With TASK, we obtain for rock-salt YN in Fm-3m (+1.5% biaxial strain in the (001) plane, other dimensions held) a calculated Eg of 1.06 eV. Experiment gives unstrained YN (Fm-3m) a band gap of 1.5 eV.